formula & case & method & C$_{Q}$(¹¹B) [MHz] & Voronoi spin population of the atom [electrons] \\
\hline
c-boron nitride & H$_{\mathrm{i}}$–V$_{\mathrm{N}}$ center, charge +1, spin 1/2, about C3v symmetry, nucleus: B with 4 N at 1.55 to 1.59 Å, 4.3 Å from the atom with the most spin, mean of 3 alike & r²SCAN on HSE06 geometries & 0.49 & 0.008 \\